Simulation summary

We ran HSE06 on a Re-for-As substitution (6-fold site) in As2Se3 [C2/m] (1 in 12) and found that its computed largest energy gap near the Fermi level is 0.404 eV, its computed energy gap between occupied and unoccupied states is 0.404 eV, its cell spin magnetic moment is 2 μ_B and its maximum atom-resolved spin moment is 1.339 μ_B. Experimentally, undoped As2Se3 (amorphous) has an optical gap of 1.8 eV (300 K, optical absorption).